DFT results

When orthorhombic CaCdHgF6 (Imm2) is calculated with r²SCAN, the density is 6.346 g/cm³, the mean distance to the nearest neighbour is 2.349 Å, the lattice constant a is 3.855 Å, the lattice constant b is 5.468 Å, the lattice constant c is 11.60 Å and the mean distance from the Cd site to its 8 nearest neighbours is 2.345 Å.

We ran r²SCAN on tetragonal Ba2AuO4 (I4/mmm) (remark: doubtful) and found that its resistivity from phonons at 300 K (in the basal plane) is 40.03 μΩ cm, its resistivity from phonons at 300 K (along c) is 34490 μΩ cm, its electron-phonon coupling constant λ is 0.592 and its electrons' mean free path at 300 K is 5.079 nm.

When P-Ti3AlC (uniaxial [110] strain of +2.25%) is calculated with GGA-PBEsol, the lowest optical phonon at the zone centre (negative if imaginary) is 218.8 cm⁻¹.

We ran r²SCAN on monoclinic AlNO4 (P2_1) and found that its volume is 11.1 Å³ per atom.